- Al3Ga2InAs5P (Cm): GGA-PBEsol cell volume per atom 23 Å³/atom